formula  case  functional  remark  result
gas-phase reaction SiCl3(NHEt) → SiHCl3 + HN=CHMe  -  PBE0-D3(BJ)  not checked against measurements  reaction enthalpy at 298 K 172.8 kJ/mol; reaction entropy at 298 K and 1 bar 157 J/(mol K)
single Ru adatom on 1 ML pseudomorphic Co/Cu(111)  -  DFT-PBEsol  the same calculation in r2SCAN+rVV10 missed its lab check on metal adatoms; the added element's arrangement is assumed  adsorption energy from the free atom (negative if bound) -6.001 eV
isolated system of one neutral tin atom and one neutral platinum atom  energies in the center-of-mass system, collision at zero impact parameter, lowest state found  scalar-relativistic PBE0  not checked against measurements  distance of closest approach (at 1000 eV) 0.757 Å; distance of closest approach (at 3000 eV) 0.558 Å
amorphous SiO2 surface with an OH density of 4.1 nm⁻²  reaction O-H* + SiMe3(NEt2) → O-SiMe3* + HNEt2 (SiMe3(NEt2) = (diethylamino)trimethylsilane), A = 1.45 nm² per cell  r²SCAN+rVV10  one patch of a glass that a learned potential made; the reference surface relaxed to a lower form; the slab has a lower form  H-N distance at the transition state (a bond that the reaction forms) 1.02 Å; Si-O distance at the transition state (a bond that the reaction forms) 1.88 Å; O-H distance at the transition state (a bond that the reaction breaks) 2.32 Å; Si-N distance at the transition state (a bond that the reaction breaks) 2.14 Å; lower bound on the transition state's imaginary frequency 64 cm-1; zero-point correction to the transition-state energy (relative to the separated reactants) 0.15 eV
bare TiN(100) surface  reaction Ru(EtCp)(dmpd) → C14H19Ru* + H* (by C-H scission, on the surface's metal atoms; Ru(EtCp)(dmpd) = (2,4-dimethylpentadienyl)(ethylcyclopentadienyl)ruthenium), A = 1.16 nm² per cell  rev-vdW-DF2//r²SCAN+rVV10  r2SCAN+rVV10 missed its lab check on barriers; its electronic state is in doubt  activation barrier (from the adsorbed state) 1.71 eV; transition-state energy (relative to the separated reactants) 0.76 eV
O vacancy in amorphous In–Ga–Zn–O with a cation ratio In:Ga:Zn of 3:1:1  site-averaged value  DFT (r2SCAN)  a learned potential made the glass; not checked against measurements  lowest single-hop barrier (charge +2, the vacancy moves) 0.55 eV
atomic F adsorbed on Al-terminated θ-CuAl2(001)  -  rev-vdW-DF2  this method missed its lab check  adsorption energy (negative if bound) -5.63 eV; formation energy (against HF(g) and H2(g)) -1.74 eV
the reaction CoCl2* + H* → CoCl* + HCl* on Co/Si-terminated CoSi2(110)  -  harmonic transition-state theory on r²SCAN+rVV10//rev-vdW-DF2  the same calculation in rev-vdW-DF2 missed its lab check on barriers  log10 of the forward rate constant in s⁻¹ (200 °C, per site at unit coverages) -2.6; log10 of the forward rate constant in s⁻¹ (300 °C, per site at unit coverages) 0.5; log10 of the forward rate constant in s⁻¹ (400 °C, per site at unit coverages) 2.8; log10 of the backward rate constant in s⁻¹ (300 °C, per site at unit coverages) 1.3
regular network O atom close to the interface of amorphous HfO2 on amorphous InGaZn4O7  2.0 Å into the amorphous InGaZn4O7 from interface 2, total charge +1, reaction: O-H → H on another O, sought towards the channel's middle  r²SCAN + harmonic transition-state theory  one path at one site in one model; the reactants have a lower arrangement; only H's modes are counted; no tunnelling; not checked against measurements  kinetic isotope effect on the forward rate, hydrogen over deuterium (at 125 °C) 3.6; kinetic isotope effect on the forward rate, hydrogen over deuterium (at 400 °C) 2.3
the gas-phase ion-pair formation e⁻ + Rh(EtCp)2 → Rh(EtCp)⁺ + EtCp⁻ + e⁻  -  r²SCAN-D4//ωB97X-D3(BJ)  not checked against measurements  thermochemical threshold energy at 0 K 8.47 eV
reaction Mo((CH3)3CN)2(N(CH3)2)(NH3)* → Mo((CH3)3CN)2(NH3)* + N(CH3)2* on Mo/N-terminated β-Mo2N(001)  -  rev-vdW-DF2  the program warned about an electronic state; the barrier may be too low, as DFT didn't follow the whole path  Mo-N distance in the transition state (breaking bond) 3.55 Å; magnitude of the transition state's imaginary frequency (rigid slab) 117 cm-1; net Bader charge on the adsorbate in the transition state -1.11 e; zero-point correction to the forward barrier -0.08 eV
transition state of the gas-phase protolysis Ir(EtCp)(chd) + CH3OH → Ir(CH3O)(chd) + EtCpH  singlet path; EtCpH: 1-ethylcyclopentadiene, chd: 1,3-cyclohexadiene  ωB97X-D3(BJ)  -  magnitude of the imaginary frequency 1289 cm-1; total Hirshfeld charge on the first reactant's atoms -0.01 e